First-principles data

r²SCAN run on Cu [No. 225], Rh-F complex formed by replacing two Cu atoms with one Rh and one F, supercell of 108 sites, pair 4.02 Å apart on sites 3.57 Å apart, no host atom adjacent to both finished: change in total relaxation volume on association of the two defects = 0.2 Å^3, largest shift in position of any host atom = 0.08 Å, q_Bader(Rh) = -0.45 e, closest Rh-Cu contact = 2.55 Å, offset Δr(Rh) from the lattice site = 0.00 Å, q_Bader(F) = -0.75 e